When OH on Cl-precovered Cu(100) c(2×2) (0.5 ML Cl, fourfold hollow sites) (coverage 0.99 per nm², intact) is calculated with vdW-DF2, the closest bonding distance of adsorbate O to surface Cu is 2.14 Å.